Computed values

Within TASK, O-vacancy defect near the interface between SiO2 and Si(001) (within a-SiO2, 3.1 Å beyond interface 2, first shell of 2 Si) (remark: one site in one model; one charge is only metastable; its rebonding leaves an atom further out short of a bond; the defect moves or rebonds away from this site; not converged with the cell's size; the same calculation in HSE06 missed its lab check) is found to have a transition level above valence band of Si (+2/0) of -1.09 eV.